DFT results

With rev-vdW-DF2, we obtain for ZrSSe (S-Zr-Se upward) on ZrSe₂, AbC CaB stacked heterobilayer (stacking order: bottom → top, anions: uppercase, in-plane lattices: strained to match) (remark: not checked against measurements; sensitive to the choice of valence shells) an energy difference ΔE from the AbC AbC configuration of 82.32 meV per unit cell and a distance from the top atomic plane of the lower layer to the bottom atomic plane of the upper layer of 3.511 Å.
With DFT (LDA), we obtain for a bilayer of PtSSe (S-Pt-Se from the bottom) midway between AbC AbC and AbC BcA stacking (anion positions in capital letters, lowest atomic plane first) (remark: not checked against measurements) an energy difference ΔE from the AbC AbC configuration of 101.33 meV per unit cell, a distance from the top atomic plane of the lower layer to the bottom atomic plane of the upper layer of 2.854 Å and an electrostatic potential offset between vacuum plateaus (top minus bottom) of 1116.8 mV.
With r2SCAN+rVV10, we obtain for a ZrSSe-on-HfSe₂ heterobilayer at a fractional upper-layer shift of 5/6 of the long unit-cell diagonal from the AbC CaB registry, ZrSSe ordered Se-Zr-S bottom to top (ABC notation read from the bottom, anion planes capitalized, common strained lattice, AbC AbC reached at 1/3) (remark: not checked against measurements) an energy difference ΔE from the AbC AbC configuration of 57.18 meV per unit cell, a distance from the top atomic plane of the lower layer to the bottom atomic plane of the upper layer of 3.500 Å and an electrostatic potential offset between vacuum plateaus (top minus bottom) of 47.5 mV.